First-principles data

Crystal, Space group, Case, Functional, Remark, Result, measured
V2Cr2C3, C2/m, +1.5% biaxial strain in the (001) plane, DFT-PBEsol, -, volume 9.8 Å³ per atom, -
Hf6HgBi2, P-62m, -, HSEsol, -, theoretical band gap 0.00 eV, -
BaLuLiTe3, P2_1/m, -, WC, -, theoretical band gap 0.85 eV, -
PtAg6, I4/mmm, -, WC, -, density of states within about 0.2 eV of the Fermi level 0.314 states/eV per atom, -
FeCo2Ni2Pt, Cm, -, DFT-PBEsol, -, density of states within about 0.4 eV of the Fermi level 1.053 states/eV per atom; spin polarisation near the Fermi level -45.35 %; largest spin moment on one atom 2.737 μB, -
MgCdZn2O4, R3m, -, SCAN, doubtful: it includes the strain energy of another functional's geometry, energy of formation -1.81 eV per atom, -
1T-tantalum diselenide, P-3m1, -, r2SCAN+rVV10, -, density 8.427 g/cm³; mean distance to the nearest neighbour 2.597 Å; lattice constant a 3.493 Å; lattice constant c 6.320 Å; mean distance from the Se site to its 3 nearest neighbours 2.597 Å, "density 8.569 g/cm³ (1T), a = 3.48 Å (CdI2 type)"
Mg12Ag2AlGa, Cmmm, "+1% (001) biaxial strain, out-of-plane dimension fixed", DFT-PBEsol, -, theoretical band gap 0.00 eV, -
cubic Laves phase ZrFe2, -, -, PBEsol+DMFT, -, theoretical band gap 0.00 eV, -
CaSc2CSn, P4/mmm, -, DFT (r2SCAN), -, volume 20.5 Å³ per atom, -
Mg6Pd8ZnCd, Cmmm, -, DFT (LDA), -, density of states within about 0.4 eV of the Fermi level 0.294 states/eV per atom, -
AgCdAlTe3, Cm, -, MS2, -, theoretical smallest direct gap 0.793 eV, -
InZrN2, R-3m, -, DFT (LDA), -, theoretical band gap 0.00 eV, -
Na3InCl6, R3, at a pressure of 2 GPa, DFT (LDA), -, volume 22.0 Å³ per atom, -
ZrTiSi4, P-1, -, DFT-PBEsol, -, density of states within about 0.4 eV of the Fermi level 0.280 states/eV per atom, -
Cr6InP, Pm-3, -, DFT-PBEsol, -, lowest optical phonon at the zone centre (negative if imaginary) 147.8 cm⁻¹, -